gas-phase reaction Mg(iPr-amd)2 → Mg(iPr-amd) + iPr-amd, iPr-amd: N,N'-diisopropylacetamidinato by PBE0-D3(BJ) -> Mg-N distance to the leaving ligand in the reactant 2.048 Å, total Wiberg-Mayer bond order to the leaving ligand 0.38, Bader charge on the leaving ligand in the reactant -0.86 e, electronic dissociation energy to unrelaxed fragments 461 kJ/mol
gas-phase reaction Mg(acac)2(NMe3) → Mg(acac)2 + NMe3, acac: acetylacetonato by PBE0-D3(BJ) -> Mg-N distance to the leaving ligand in the reactant 2.207 Å, total Wiberg-Mayer bond order to the leaving ligand 0.11, relaxed force constant of the bond that breaks 73 N/m, Bader charge on the leaving ligand in the reactant 0.02 e, electronic dissociation energy to unrelaxed fragments 122 kJ/mol
the gas-phase reaction MgCp(NEt2) → MgCp + NEt2 by PBE0-D3(BJ) -> Mg-N distance to the leaving ligand in the reactant 1.910 Å, total Wiberg-Mayer bond order to the leaving ligand 0.42, relaxed force constant of the bond that breaks 248 N/m, Bader charge on the leaving ligand in the reactant -0.85 e, electronic dissociation energy to unrelaxed fragments 287 kJ/mol